First-principles data

| crystal | symmetry | system | theory | remark | result |
|---|---|---|---|---|---|
| single gas-phase pair of neutral Mo and Ta atoms | - | lowest electronic state found, spin-unrestricted | scalar-relativistic r2SCAN | - | total spin squared ⟨S²⟩ at an interatomic distance of 0.35 Å 0.77; total spin squared ⟨S²⟩ at an interatomic distance of 0.4 Å 3.76; total spin squared ⟨S²⟩ at an interatomic distance of 0.45 Å 0.75; total spin squared ⟨S²⟩ at an interatomic distance of 0.5 Å 0.75; total spin squared ⟨S²⟩ at an interatomic distance of 0.6 Å 0.75; total spin squared ⟨S²⟩ at an interatomic distance of 0.7 Å 0.75 |
| wz-GaN:Zn,Ti with 16.7% Zn and 16.7% Ti as percentages of all cation sites | - | stress-free, one quasi-random Ga32Zn8Ti8N48 cell, lowest unconstrained path found for polarization reversal in 48 formula units | PBEsol | not checked against measurements | energy barrier for polarization reversal 97.7 meV per formula unit |
| organosilica glass (SiCOH) with Si:CH3 = 3:1 (model composition Si30C10O55H30) | - | reaction Si-O + NH3 → Si-NH2 + H-O of one molecule with one Si-O bond, at one 1.62 Å bond picked as typical, with the attacked Si bonded to 4 O, and the leaving O to 2 Si at an angle of 137° to the bond | rev-vdW-DF2 on r2SCAN+rVV10 geometries | the same calculation in r2SCAN+rVV10 missed its lab check on reaction energies; the glass is a bond-switching model | energy change on reaction, starting from the free gas and the gas-free glass (negative when favoured) 1.10 eV |
| gas-phase ion-pair formation e⁻ + GaCl2(NHtBu) → GaCl(NHtBu)⁺ + Cl⁻ + e⁻ | - | - | r2SCAN-D4//ωB97X-D3(BJ) | not checked against measurements | thermodynamic threshold energy at 0 K 7.68 eV |
| freestanding ZrO2 membrane with (010) faces and 6 cation layers, derived from the monoclinic P21/c polymorph | - | 2×1 cell, bare | r2SCAN+rVV10 | not checked against measurements | mean cation Bader charge QB in cation layer 1 from the surface, averaged over the upper and lower faces 2.62 e; mean cation Bader charge QB in cation layer 2 from the surface, averaged over the upper and lower faces 2.66 e; mean cation Bader charge QB in cation layer 3 from the surface, averaged over the upper and lower faces 2.67 e |
| V2GaC MAX phase | - | averaged over orientations, single crystal with fully diffuse surfaces | PBEsol + a Boltzmann size-effect model | not checked against measurements; its bulk resistivity comes from a calculation that missed its lab check | line resistivity at 295 K (5 nm CD, aspect ratio 1) 45.9 micro-ohm cm; line resistivity at 295 K (10 nm CD, aspect ratio 1) 32.8 micro-ohm cm; line resistivity at 295 K (20 nm CD, aspect ratio 1) 26.3 micro-ohm cm; line resistivity at 295 K (50 nm CD, aspect ratio 1) 22.6 micro-ohm cm |
| single gas-phase pair of neutral Si and Tc atoms | - | lowest electronic state found, head-on collision, by centre-of-mass energy | scalar-relativistic ωB97M-V | not checked against measurements | turning-point distance for a collision energy of 1000 eV 0.522 Å; turning-point distance for a collision energy of 3000 eV 0.3518 Å |
| atomic H adsorbed on fluorinated hexagonal La2O3(0001), with 15.0 F per nm² | - | coverage 0.83 per nm² | HSE06-D3//r2SCAN+rVV10 | not checked against measurements; one of several forms of this termination; the surface is metastable, as it has a lower form | E_ads (negative for stable adsorption) -0.76 eV; adsorption energy referenced to half a gas-phase H2 molecule 1.51 eV |
| polar orthorhombic (Pca21) HfO2 | - | clamped to the polar phase's (101) plane at 0% biaxial strain, in its own lowest orientation | HSE06 on r2SCAN+rVV10 geometries | not checked against measurements | calculated VBM–CBM gap 6.14 eV |
| hydrogenated amorphous silicon, with 10% H (modelled as H12Si108) | - | reaction Si-Si + H2 → Si-H + H-Si of one molecule with one Si-Si bond, at one 2.37 Å bond picked for a low transition state, with the attacked Si bonded to 4 Si, and the leaving Si to 4 Si at angles of 84°, 121° and 131° to the bond | PBE0-D3(BJ) on r2SCAN+rVV10 geometries | a learned potential made the glass; the highest of 2 saddles; a higher saddle may lie on the way | calculated transition-state band gap at Γ 1.72 eV |
| amorphous SiO2 film surface with an areal OH density of 4.1/nm² | - | reaction O-H* + MoCl5 → O-MoCl4* + HCl at a full inhibitor layer of trimethoxy(propyl)silane (bound by Si(nPr)(OMe)3 + H* → SiC5H13O2* + CH4O; 2.8 per nm²), less one molecule per cell,, 1.45 nm² cell | HSE06-D3(BJ)//r2SCAN+rVV10 | not checked against measurements; one patch of a glass that a learned potential made; the slab has a lower form | transition-state energy relative to the separated reactants -0.16 eV; surface reaction barrier starting from the adsorbed state 1.06 eV; ΔETS, inhibited minus uninhibited surface, each at its best site 0.35 eV; reaction energy to the adsorbed products, relative to the separated reactants -0.40 eV; reaction energy from the separated reactants to the separated products -0.14 eV |
| gas-phase reaction InMe3(NMe3) → InMe3 + NMe3 | - | - | a collision-limit estimate on PBE0-D3(BJ) | not checked against measurements | upper limit of log10 k∞ (k∞ in s⁻¹) at 200 °C 10.2; upper limit of log10 k∞ (k∞ in s⁻¹) at 300 °C 11.5; upper limit of log10 k∞ (k∞ in s⁻¹) at 400 °C 12.5 |
| Mg3Pt | P6_3/mmc | r2SCAN structure | HSE06 | - | ρ₀λ product along a (constant mean free path approximation) 11.1 ×10⁻¹⁶ Ω m²; ρ₀λ product along c (constant mean free path approximation) 10.4 ×10⁻¹⁶ Ω m²; product of bulk resistivity and electron mean free path ρ0λ (constant λ, conductivity averaged over directions) 10.9 ×10⁻¹⁶ Ω m² |
| wurtzite Al0.67Sc0.33N with La on 16.7% of the cation sites | - | (0001) film at 0% biaxial strain, one quasi-random Al24Sc16La8N48 cell, single domain | r2SCAN+rVV10 | this method missed its lab check | d33,f (clamped film, out-of-plane) 10.56 pm/V |
| zinc blende GaAs | - | substitutional Ag on the Ga site, charge -2, no free-carrier scattering, 1e20 defects/cm³ | HSE06 (partly with r2SCAN force constants) + T-matrix and Boltzmann transport | the same calculation in r2SCAN missed its lab check on dopants that give free carriers | average mass-only phonon-defect scattering rate at 0.5 THz 0.0032 ns⁻¹; average mass-only phonon-defect scattering rate at 1 THz 0.069 ns⁻¹; average mass-only phonon-defect scattering rate at 1.5 THz 0.67 ns⁻¹; average mass-only phonon-defect scattering rate at 2 THz 7.1 ns⁻¹; average mass-only phonon-defect scattering rate at 3 THz 7.5 ns⁻¹; average mass-only phonon-defect scattering rate at 4 THz 1.4 ns⁻¹ |
| bare TaC(100) | - | surface Ta atom (bonded to 6 C; 2.3 Å below the surface's top heavy atom; one of 13 alike) | r2SCAN on r2SCAN+rVV10 geometries | - | ground-state q_Bader(Ta) 1.84 e; Bader charge on Ta in the core-hole state, including the charge of the hole 1.29 e |
| amorphous InGaZnO4 with 6.9 OH per nm² | - | reaction O-H* + O-Sn(NMe2)3* → (O)2Sn(NMe2)2* + HNMe2 (later ligand exchange; following O-H* + Sn(NMe2)4 → O-Sn(NMe2)3* + HNMe2; the grafted Sn is bonded to two O of the surface), 1.16 nm² cell | transition-state theory on rev-vdW-DF2//r2SCAN+rVV10 | r2SCAN+rVV10 missed its lab check on barriers; one patch of a glass that a learned potential made; the products lie above the transition state | log10(k/s⁻¹) at 100 °C 4.6; log10(k/s⁻¹) at 200 °C 6.2; log10(k/s⁻¹) at 300 °C 7.2; log10(k/s⁻¹) at 400 °C 7.9 |
| amorphous multicomponent oxide with In, Ga and Zn cations in a mole ratio of 1:1:2 | - | O atom (bonded to 2 In, 1 Ga and 1 Zn; to 1 In, 1 Ga and 1 Zn without the defect; 3.69 Å from the defect) at an O vacancy (charge +2; the missing O was bonded to 1 In, 1 Ga and 2 Zn; nearest metals Zn at 2.4 Å, Zn at 2.4 Å, Ga at 2.6 Å, Zn at 3.3 Å and Ga at 3.4 Å) | LAK on r2SCAN geometries | such values missed their lab check; a learned potential made the glass; includes a lasting rearrangement of the glass | ¹⁷O quadrupole coupling C_Q (eQV_zz/h) -1.95 MHz |
| product complex of the gas-phase ligand exchange Ir(acac)(CO)2 + AlCl3 → IrCl(CO)2 + Al(acac)Cl2 | - | singlet; acac: acetylacetonate | ωB97M-V//ωB97X-D3(BJ) | not checked against measurements | ΔH_298 with respect to the isolated reactants -171.4 kJ mol⁻¹ |
| gas-phase reaction e + CaO → Ca⁺ + O + 2e | - | - | PBE0-D3(BJ)//ωB97X-D3(BJ) | not checked against measurements | thermodynamic threshold energy at 0 K 10.09 eV |
| SiH3SiH2* fragmentation step giving SiH3* + SiH2* on an W(110) slab | - | - | harmonic transition-state theory on optB88-vdW//rev-vdW-DF2 | the same calculation in rev-vdW-DF2 missed its lab check on barriers; the path may rise further; the barrier may be far too high, as the path may not begin at the reactant's lowest pose; only an estimate, as no saddle converged; further bonds break past the saddle | log10 of the backward rate constant in site⁻¹ s⁻¹ at 300 °C and unit coverages -5.3 |
| H_i near the SiO2/GaN interface, both polar faces of GaN | - | 2.4 Å into the amorphous SiO2 from interface 2, the N face, (000-1), of GaN against SiO2, bonded to 1 O at charge +1, bonded to 1 Ga at charge -1 | HSE06 | one site in one model; its depth differs with its charge | net spin magnetic moment in charge state -1 0.00 Bohr magnetons; shortest bond length of the H atom, to Ga, charge state -1 1.542 Å; IAO atomic charge of H for the defect in charge state -1 -0.17 e |
| free-standing (111) slab of polar orthorhombic (Pca21) Hf0.5Zr0.5O2 with 4 cation layers | - | polar axis c, Hf and Zr in alternate planes, with 1 × (F⁻ added on the positive face and O replaced by F on the negative face) per 45 Å² cell | HSE06 on r2SCAN+rVV10 geometries | not checked against measurements | surface formation energy (mean of both faces, relative to the crystal and free HF and H2O at 0 K) 0.76 J m⁻²; energy measured from bulk monoclinic (P21/c) and reservoirs of free HF and H2O at 0 K 335.2 meV per cation; E(parent bulk) − E(monoclinic P21/c bulk) 66.5 meV per cation; E(modified film + released H2O) − E(bare film + consumed HF), per pair of charges added to the faces -2.871 eV; vacuum level (VL) offset of the +P face with respect to the −P face 0.45 eV; ionisation energy change ΔIE from the bare film (bulk band-edge reference, two-face average) 0.15 eV |
| TiAlN2 | I4_1/amd | Mn_i diffusion, an ordered alloy | r2SCAN | not checked against measurements | 3D migration barrier 0.82 eV; formation energy of the highest transition state for Mn migration, referenced to bulk Mn 8.64 eV |
| the Σ11 (113)[1-10] symmetric tilt grain boundary in fcc Al | - | - | PBEsol | the same calculation in r2SCAN missed its lab check; sensitive to the k-points | GB energy 0.192 J m⁻² |
| amorphous In2O3 (a-In2O3) | - | O atom (bonded to 4 In; 3.43 Å from the defect) at interstitial H (charge -1; as a hydroxyl; nearest metals In at 2.7 Å, In at 2.7 Å, In at 2.8 Å, In at 3.0 Å and In at 3.1 Å) | HSE06 on r2SCAN geometries | such values missed their lab check; a learned potential made the glass; it may ionize in a larger cell; metals trap two of the electrons, and in HSE06 such forms are almost never as stable as charge +1 | ¹⁷O quadrupole coupling C_Q (eQV_zz/h) 1.68 MHz |
| one oxygen atom introduced into the amorphous Ta2N structure | - | in one cell, at the highest saddle of the easiest endless path, with nearby atoms Ta 1.95, Ta 2.00, Ta 2.00 Å away, without zero-point energy | r2SCAN | not checked against measurements; the glass itself settled at a site, which makes this unsure; a most stable site has a host atom moved to another place, and a lower one may have been missed; for H in metallic glasses such barriers are mostly above the measured ones; a learned potential made the glass | diffusion barrier 2.23 eV |
| gaseous TaF5(NCMe) | - | name: (acetonitrile)pentafluorotantalum | ωB97M-V//ωB97X-D3(BJ) | not checked against measurements; probably too low, as the hole spreads too widely | vertical ionization energy 13.50 eV |
| CH3Cl* → CH3* + Cl* on the Si/Ti-terminated C54-TiSi2(131) surface (lattice parameters a < b < c) | - | - | harmonic transition-state theory on rev-vdW-DF2 | this method missed its lab check on barriers | log10 of the forward rate coefficient in s⁻¹ at 200 °C 8.4; log10 of the forward rate coefficient in s⁻¹ at 300 °C 9.4; log10 of the forward rate coefficient in s⁻¹ at 400 °C 10.1; log10 of the backward rate constant in site⁻¹ s⁻¹ at 300 °C and unit coverages -6.2; base-10 logarithm of the reactive sticking coefficient at 300 °C 0.0 |
| amorphous multicomponent oxide with In, Ga and Zn cations in a mole ratio of 3:2:1 | - | Ga atom (bonded to 4 O at 1.78 to 1.91 Å), defect-free, quenched sample 2 | r2SCAN with semicore states | such values missed their lab check; a learned potential made the glass | C_Q (e²qQ/h) of ⁷¹Ga -26.9 MHz |
| gas-phase dissociative electron attachment e⁻ + SiPhF3 → SiPhF2 + F⁻ | - | - | r2SCAN-D4//ωB97X-D3(BJ) | not checked against measurements | thermodynamic threshold energy at 0 K 3.54 eV |
| the reaction CCHCHCCCHO* → CCHCHCCCO* + H* on Ir(211) | - | - | harmonic transition-state theory on optB88-vdW//rev-vdW-DF2 | the same calculation in rev-vdW-DF2 missed its lab check on barriers | log10 of the forward rate coefficient in s⁻¹ at 200 °C 6.6; log10 of the forward rate coefficient in s⁻¹ at 300 °C 7.9; log10 of the forward rate coefficient in s⁻¹ at 400 °C 8.9; log10 of the backward rate constant in site⁻¹ s⁻¹ at 300 °C and unit coverages 5.8 |